Cr6Al2GaC3 (C2/m, monoclinic)
functional: DFT-PBEsol
energy of mixing from Cr2AlC and Cr2GaC in the R-3m structure: -0.382 meV/atom
Poisson's ratio (Hill average): 0.302
longitudinal speed of sound in a polycrystal: 7.152 km/s
transverse speed of sound in a polycrystal: 3.810 km/s
elastic Debye temperature: 570.7 K